Simulation summary

OFR2 run on ordered Zr₁.₅Ti₁.₅V₂Si₃ (Amm2) finished: average DOS within approximately ±0.4 eV of the Fermi level = 0.652 states/eV per atom
DFT-HSE06 run on MgZr₂In(1 0 0) surface (I4/mmm), 4.4 Å thin film finished: calculated band gap = 0.0 eV
rev-vdW-DF2 run on Hf2GaC (R-3m), (11-20) surface, 6.5 Å film (remark: doubtful) finished: average DOS within approximately ±0.2 eV of the Fermi level = 0.693 states/eV per atom
GAM run on ordered Cd₀.₅Zn₀.₅O (Cmmm), substitutional Al on the Cd site, 1 of 8 replaced (remark: doubtful: it includes the strain energy of another functional's geometry) finished: substitution energy E_sub = -3.0 eV
DFT-PBEsol run on Ca₂Hf₃O₈(1 1 0) surface (C2/m), 16.4 Å thin film finished: calculated E_g (direct) = 3.890 eV
DFT-PBEsol run on Ag₃Sn(1 0 0) surface (Imm2), 6.3 Å thin film finished: electron work function = 4.0 eV
r²SCAN+D3(BJ)-ATM run on tetragonal double perovskite Sr₂ZnWO₆(1 0 0) surface, 5.5 Å thin film finished: electron affinity (EA) = 1.7 eV
r²SCAN+SOC run on BaMg5Pt2 (Immm) finished: calculated band gap = 0.0 eV
DFT-r2SCAN run on MnFe₂Co(1 1 0) surface (Pmm2), 10.2 Å thin film finished: electron work function = 4.0 eV
r²SCAN+SOC run on Ti₄TaAl₅(1 1 0) surface (P2/m), 10.3 Å thin film finished: average DOS within approximately ±0.2 eV of the Fermi level = 0.842 states/eV per atom
HISS run on Ni₇Zn₃(0 1 0) surface (C2/m), 7.2 Å thin film finished: calculated band gap = 0.0 eV
DFT-HSE06 run on WRh3 (P63/mmc), (10-10) surface, 14.1 Å film finished: average DOS within approximately ±0.2 eV of the Fermi level = 0.579 states/eV per atom
DFT-HSE06 run on Li4Tl2ICl5 (I-42m) finished: volumetric mass density = 4.001 g/cm³, average nearest-neighbor distance = 2.552 angstrom, lattice constant a = 5.601 angstrom, unit-cell parameter c = 19.60 angstrom, average distance between I and its 2 nearest neighbours = 2.708 angstrom, average distance between Cl and its 2 nearest neighbours = 2.414 angstrom
DFT-HSE06 run on Pb5Sn3Te8 (Cmmm), neutral Sn vacancy (site 2 of 2), 32-atom cell, from the pure elements (remark: doubtful: it includes the strain energy of another functional's geometry) finished: formation energy = 1.5 eV
DFT-r2SCAN run on SrPd₂Ga(101̄0) surface (P6₃/mmc), 11.3 Å thin film finished: average nearest-neighbor distance = 2.690 angstrom, slab thickness between the outermost nuclei = 9.915 angstrom, minimum atomic pair distance r_min = 2.519 angstrom
SG4 run on Sc₂ZrAl₆(101̄0) surface (P6/mmm), 13.3 Å thin film finished: electron work function = 4.2 eV
DFT-r2SCAN run on MgScAu₂ (P6₃/mmc) finished: volume per atom = 19 Å^3/atom
PBEsol+SOC run on orthorhombic MgSiN₂, substitutional Mo on the Mg site, 1 of 8 replaced finished: total spin moment m_s of the cell = 1.998 μB, maximum atom-resolved spin moment = 1.415 μB, maximum absolute m_orb over all atomic sites = 0.027 μB
WC run on BaV2O6 (C2/m), P substituting for O (site 2 of 3), 1 in 36 (remark: doubtful: it includes the strain energy of another functional's geometry) finished: substitution energy E_sub = 5.5 eV
r²SCAN+D3(BJ)-ATM run on CaLa2ZrO6 (R-3), (10-10) surface, 5.2 Å film finished: electron affinity (EA) = 1.6 eV
SevenNet-l3i5 (machine-learned potential) run on Cu4Tl3InTe8 (C2) finished: bulk modulus B_0 = 44 GPa
WC run on Mg2La3Ag (P4/mmm), Au substituting for Ag, 1 in 4 finished: average DOS within approximately ±0.4 eV of the Fermi level = 1.038 states/eV per atom
HSE12 run on RhPdZnGa(1 1 0) surface (P4mm), 10.7 Å thin film finished: calculated band gap = 0.0 eV
DFT-PBEsol run on TaW₂Mo (Fm3̄m) finished: average DOS within approximately ±0.2 eV of the Fermi level = 0.408 states/eV per atom, mean Fermi velocity ⟨v_F⟩ = 8.059 10⁵ m/s, VRH shear modulus G = 124.7 GPa, VRH Young's modulus = 326.3 GPa, elastic constant C11 = 480.1 GPa, elastic constant C12 = 185.5 GPa
DFT-r2SCAN run on kotulskite (PdTe), (101̄0)-oriented surface, 7.2 Å thin film finished: calculated band gap = 0.0 eV; vs experiment: bulk PdTe (NiAs type, P63/mmc): band gap = 0 eV (a metal, no gap)
HSE06+D3 run on Sc2Se3 (P-3m1), sheet, 2 layers finished: average nearest-neighbor distance = 2.647 angstrom, out-of-plane distance between the outermost atoms = 15.91 angstrom, mean interlayer d-spacing = 9.683 angstrom
DFT-HSE06 run on CaGeO₃ perovskite (Pnma), substitutional vanadium on the Ge site, 1 of 8 replaced finished: calculated max. energy gap near E_F = 2.962 eV, calculated HOMO-LUMO gap = 2.962 eV, total spin moment m_s of the cell = 1 μB, maximum atom-resolved spin moment = 0.835 μB
DFT (LDA) run on NbTi₂Te₆ (C2/m), isolated sheet, 1 monolayer finished: electron work function = 4.9 eV
DFT-PBEsol run on YPtAu₂ (I4/mmm) finished: average DOS within approximately ±0.2 eV of the Fermi level = 0.355 states/eV per atom, mean Fermi velocity ⟨v_F⟩ = 6.120 10⁵ m/s
DFT-r2SCAN run on Cs2AgVS4 (Fddd), Sn substituting for V, 1 in 4 (remark: doubtful: it includes the strain energy of another functional's geometry) finished: substitution energy E_sub = 3.2 eV
DFT-PBEsol run on Sr₂RhGa(112̄0) surface (R3m), 6.4 Å thin film finished: specific surface energy = 0.8 J m-2
DFT-HSE06 run on D022 TaAl₃, substitutional vanadium on the Ta site, 1 of 9 replaced finished: average DOS within approximately ±0.4 eV of the Fermi level = 0.128 states/eV per atom